r2SCAN+rVV10 predicts that the (101) face of Sr2La4Sn3O2 (I4/mmm) (9.7 Å film) has an electron affinity (EA) of 2.43 eV.
r2SCAN+D3(BJ)-ATM+SOC predicts that a sheet of Mo4S5Se2Te (Pm) (3 layers) has a hole conductivity effective mass (directional harmonic mean) of 1.483 mₑ.
PBEsol+DMFT gives tungsten substituting for calcium in infinite-layer CaCuO2 (12.5% W) a largest long-lived d-shell local moment in the paramagnetic state of 0.039 μB and a largest instantaneous d-electron local moment of 0.513 μB.
HSE06 gives Au3Sn2Bi (P21/m) an electronic DOS in a window of about ±0.4 eV centered on the Fermi energy of 0.378 states/eV per atom.
r²SCAN gives a neutral gallium antisite on the tantalum site in TaMnGa2 (P4/mmm) (32-atom cell) an electronic DOS in a window of about ±0.4 eV centered on the Fermi energy of 0.403 states/eV per atom, an electron spin polarization in an energy window around E_F of -14.59 % and a maximum site-projected spin moment of 3.563 μB.
PBEsol predicts that cadmium substituting for gallium in Ba2InGaO5 (Ima2) (1 in 4) (remark: doubtful: the moment doesn't fit the electron count, so bands are partly filled on this k-mesh) has a total magnetic moment per cell of 0.778 μB and a maximum site-projected spin moment of 0.135 μB.
HSE06 gives the (100) face of RaAgSF (P4/nmm) (6.4 Å film) a surface energy of 0.56 J m-2.
PBEsol predicts that sulfur substituting for tellurium in AgAl3As2Te2 (P-4m2) (1 in 8) has a substitutional energy of -0.88 eV.
r²SCAN gives the (110) surface of La2Fe2P2N (C2/m) (3.5 Å film) a surface energy of 1.25 J m-2.
r²SCAN predicts that the (100) surface of BaRh2GeP (I4mm) (4.0 Å film) (remark: doubtful) has an electronic DOS in a window of about ±0.2 eV centered on the Fermi energy of 0.604 states/eV per atom.
PET-OMAD-S (machine-learned potential) predicts that Ir3Sn4 (R-3m) has a K_0 of 144 GPa.
r²SCAN gives carbon substituting for boron in hP16-WB3 (1 in 36) an a-axis lattice constant of 5.161 angstrom, a c of 6.328 angstrom, a mean dopant–neighbour distance over the 3 closest atoms of 1.658 angstrom and a relative change in mean atomic volume of -0.294 %.
PBEsol gives a neutral gold vacancy defect in Ti2Au (I4/mmm) (27-atom cell, Ti-rich) a defect formation energy of 1.01 eV.
SevenNet-l3i5+D3(BJ) (machine-learned potential) gives As substituting for Si (site 1 of 2) in keatite (SiO2) (P43212) (1 in 12) a substitutional energy of 6.36 eV.
LDA gives Ge substituting for Ga (next to 1 In and 3 Se) in InGaSSe (R3m) (1 in 8) (remark: doubtful) a total magnetic moment per cell of 0.499 μB and a maximum site-projected spin moment of 0.085 μB.
PBEsol predicts that Ba2ZrSnO6 (Fm-3m) (remark: doubtful: two programs disagree under PBEsol) has a VRH shear modulus G of 94.84 GPa, a Hill Young's modulus E_H of 237.3 GPa, an isotropic Poisson ratio (VRH) of 0.251, a polycrystalline longitudinal sound velocity of 6.507 km/s, a S-wave velocity of the polycrystalline material of 3.751 km/s and a Debye characteristic temperature from elastic data of 510.8 K.